formula & symmetry & case & theory & result \\
\hline
CaZr2Ir2 & I4/mmm & (103) surface & r2SCAN meta-GGA & WF 3.2 eV \\
ilmenite-type manganese metatitanate & - & (01$\bar{1}$2) face & r2SCAN+U & γ$_{surf}$ 1.2 J/m² \\
TlNi$_{2}$S$_{2}$ & I4/mmm & - & DFT (PBEsol) & K$_{0}$ 57 GPa \\
Co9S8 & Fm-3m & - & r2SCAN meta-GGA & shear modulus μ 72 GPa; Young's modulus 180 GPa \\